Calculated properties

| compound | space group | case | method | defect formation energy [eV] |
|---|---|---|---|---|
| AuSbOS | P21 | neutral S vacancy (3-fold site), 32-atom cell, from the pure elements | DFT (PBEsol) | 1.38 |
| AgNiSO4F | P-1 | neutral Ni-on-S antisite, 32-atom cell, from the pure elements | DFT (r2SCAN) | 5.21 |